rVV10 run on SnGe7Te4 [Cm, No. 8] finished: bulk modulus = 36 GPa
HSE06 run on Co2Al5 [P63/mmc], Ni substituting for Co (6-fold site), 1 in 8 finished: density of states within about 0.4 eV of the Fermi level = 0.190 states/eV per atom
r2SCAN+SOC run on IrAu2Zn5 [I4/mmm, No. 139], (1 0 0) face, film thickness 8.0 Å finished: density of states within about 0.2 eV of the Fermi level = 0.273 states/eV per atom
r2SCAN run on FePdSb4 [P2_1/c, No. 14] finished: shortest distance between two atoms = 2.492 Å
LDA run on ZrFeSb [P6_3mc, No. 186] finished: density of states within about 0.2 eV of the Fermi level = 0.782 states/eV per atom, spin polarisation near the Fermi level = -79.09 %, largest spin moment on one atom = 1.012 μB
r2SCAN run on Zn4SeTeS2 [Cm, No. 8] finished: shear modulus (Hill average) = 30.77 GPa, Young's modulus (Hill average) = 79.88 GPa, highest zone-centre vibration of the computed cell = 301.1 cm⁻¹, energy of mixing from Zn4SeTe3 and Zn4SeS3 in the Cm structure = 37.48 meV/atom, Poisson's ratio (Hill average) = 0.298, longitudinal speed of sound in a polycrystal = 4.645 km/s
r2SCAN+rVV10 run on CoPtZn2 [P4/mmm, No. 123], V_Co[0] defect, 32 atoms per supercell finished: density of states within about 0.4 eV of the Fermi level = 0.342 states/eV per atom, spin polarisation near the Fermi level = -23.43 %, net spin moment of the cell = 10.08 μB, largest spin moment on one atom = 1.697 μB
r2SCAN run on Pd3AuBi2Sb6 [R-3, No. 148], (0001) face, film thickness 11.1 Å finished: mean distance to the nearest neighbour = 2.716 Å, distance between the film's outermost nuclei = 10.93 Å, shortest distance between two atoms = 2.644 Å
HSE06 run on Sc2Bi2Sb2Te9, Sb_Sc[0] defect (site 1 of 2) in a sheet, 30 atoms per supercell (remark: doubtful) finished: ionization energy = 5.52 eV
HISS run on Cu2ZnSiS2Te2 [C2], Se substituting for S, 1 in 8 finished: calculated widest gap near the Fermi level = 2.132 eV, calculated gap between filled and empty levels = 2.132 eV
r2SCAN+D3(BJ) run on CuGaAl [P4/nmm], (100) surface, 22.4 Å film finished: density of states within about 0.2 eV of the Fermi level = 0.314 states/eV per atom
N12 run on Hf3Pd3Bi2Sb [P-6, No. 174] finished: formation energy = -0.43 eV per atom
vdW-DF-C09 run on Mo3Zn2N [P4132], (001) surface, 8.4 Å film finished: calculated band gap = 0.00 eV
HSE06 run on SrCa3O4 [Pm-3m, No. 221], Sc_Sr defect, 1 out of 4 (remark: doubtful) finished: net spin moment of the cell = 0.249 μB, largest spin moment on one atom = 0.071 μB
r2SCAN run on Zr4AuGe [P4/mcc, No. 124], Al_Ge defect, 1 out of 4 finished: substitution energy = 1.14 eV
PBEsol run on MgIrCoAl [F-43m, No. 216], (1 1 0) face, film thickness 8.4 Å finished: mean distance to the nearest neighbour = 2.519 Å, distance between the film's outermost nuclei = 7.211 Å, shortest distance between two atoms = 2.461 Å
r2SCAN run on RbLi2F3 [I4/mmm], (100) surface, 7.7 Å film finished: ionization energy = 7.17 eV
PET-OMAD-S (machine-learned potential) run on Sr2CuSi [R3m, No. 160], (11-20) face, film thickness 4.2 Å finished: surface energy = 0.68 J/m²
PET-MAD-S 1.6+D3(BJ) (machine-learned potential) run on Fr5Br2I3 [C2/m, No. 12], (1 1 0) face, film thickness 10.1 Å finished: surface energy = 0.21 J/m²
PBEsol run on Mg2Pd3Sb, (11-20)-oriented slab, ca. 9 Å thick, in the ordered crystal's own setting finished: work function = 4.16 eV
r2SCAN run on HgIn4P4S [R3m, No. 160], (11-20) face, film thickness 8.3 Å finished: electron affinity = 3.96 eV
PET-OMat-S (machine-learned potential) run on Co3PdNi [R3m, No. 160] finished: elastic constant C44 = 72.95 GPa, Poisson's ratio (Hill average) = 0.294
r2SCAN+rVV10 run on HfTiSe4 [C2/m, No. 12], free-standing 2D crystal, 1 ML finished: electron affinity = 5.40 eV
r2SCAN+rVV10 run on SrHg2InBi [C2/m, No. 12] (remark: doubtful: it includes the strain energy of another functional's geometry) finished: formation energy = -0.41 eV per atom
PET-OMat-S (machine-learned potential) run on NiAg8 [I4/mmm, No. 139], (1 1 0) face, film thickness 12.0 Å finished: surface energy = 0.79 J/m²
SevenNet-0+D3(BJ) (machine-learned potential) run on InAl4As2Sb3 [Cm, No. 8], (0 1 0) face, film thickness 4.3 Å finished: surface energy = 0.55 J/m²
PBEsol+SOC run on NdAlH6 [R-3m] (remark: doubtful: the gap is so narrow that the bands may be crossed or inverted) finished: calculated band gap = 0.12 eV
AM05 run on Cs2HgClBr3 [Immm, No. 71], Hg_i[0] defect, 35-atom supercell, referenced to the pure elements (remark: doubtful: it includes the strain energy of another functional's geometry) finished: formation energy = 0.62 eV
PBEsol run on MnFe2Ni2 [R-3m], (0001) surface, 4.0 Å film finished: density of states within about 0.2 eV of the Fermi level = 1.325 states/eV per atom, spin polarisation near the Fermi level = -81.72 %, largest spin moment on one atom = 3.244 μB
HSE06 run on IrCoGa2 [P4/mmm, No. 123], (1 1 0) face, film thickness 6.3 Å finished: calculated band gap = 0.00 eV
SevenNet-l3i5 (machine-learned potential) run on Mg2YBiO6 [R3, No. 146], Y_Mg[0] defect (site 1 of 2), 40-atom supercell, referenced to the pure elements finished: formation energy = -2.63 eV
r2SCAN run on Pt4SeS3 [Pm-3m] (remark: doubtful: the cell and its end members may not have kept one structure) finished: energy of mixing from PtS and PtSe in the Fm-3m structure = 25.86 meV/atom